In4N2PSb [P3m1], -1% biaxial strain in the (0001) plane
functional: PBEsol
lowest optical phonon at the zone centre (negative if imaginary): 20.78 cm⁻¹

AgGa₂S₃I [Cm, monoclinic]
functional: LDA
lowest optical phonon at the zone centre (negative if imaginary): 26.66 cm⁻¹

TiTaGaC [P3̄m1, trigonal], +3% biaxial strain in the (0001) plane
functional: MACE-MPA-0 (machine-learned potential)
lowest optical phonon at the zone centre (negative if imaginary): 76.04 cm⁻¹

ZnGeTeO₆ [P312, trigonal]
functional: SevenNet-l3i5+D3(BJ) (machine-learned potential)
lowest optical phonon at the zone centre (negative if imaginary): 115.2 cm⁻¹

Ta₂AlC [R3m, rhombohedral]
functional: r2SCAN
lowest optical phonon at the zone centre (negative if imaginary): 133.4 cm⁻¹

Sc₂SSeH₂ [P3̄m1, trigonal]
functional: r2SCAN
lowest optical phonon at the zone centre (negative if imaginary): 149.7 cm⁻¹

LiBa₄CuC₂O₁₀ [I4̄2m, tetragonal], +1.5% uniaxial strain along [100]
functional: r2SCAN
lowest optical phonon at the zone centre (negative if imaginary): 44.62 cm⁻¹

BeCd₃S₂Te₂ [Cm, monoclinic]
functional: r2SCAN
lowest optical phonon at the zone centre (negative if imaginary): -105.4 cm⁻¹

KCd2InSe4 [I-42m]
functional: PBEsol
lowest optical phonon at the zone centre (negative if imaginary): 32.05 cm⁻¹

Al₃NAs₂ [I4̄m2, tetragonal], at 16 GPa
functional: r2SCAN
lowest optical phonon at the zone centre (negative if imaginary): 73.92 cm⁻¹

Ta4NiCo [I422], +1% uniaxial strain along [001]
functional: EAM (force field)
lowest optical phonon at the zone centre (negative if imaginary): 69.88 cm⁻¹

NiZrF6 [Fm-3m], -0.75% biaxial strain in the (001) plane
functional: PBE0-1/3
lowest optical phonon at the zone centre (negative if imaginary): -47.86 cm⁻¹

Sr₆SSe₃Te₂ [C2/m, monoclinic]
functional: PBEsol
lowest optical phonon at the zone centre (negative if imaginary): 48.62 cm⁻¹
mean electronic relative permittivity: 5.638
mean lattice thermal conductivity at 300 K: 3.916 W/(m K)
mean lattice thermal conductivity at 300 K with a single isotope of each element: 3.970 W/(m K)
long-wavelength refractive index (mean over directions): 2.374

LiAgAl₂S₄ [I4̄, tetragonal], on the lattice of LiAgAl2Se4
functional: HSEsol
lowest optical phonon at the zone centre (negative if imaginary): 59.19 cm⁻¹

1T-PtS2 [P-3m1], +1.12% shear strain between [1-100] and [0001]
functional: rVV10
lowest optical phonon at the zone centre (negative if imaginary): 274.4 cm⁻¹

ZnTe [R3m, rhombohedral]
functional: PBEsol
lowest optical phonon at the zone centre (negative if imaginary): 33.90 cm⁻¹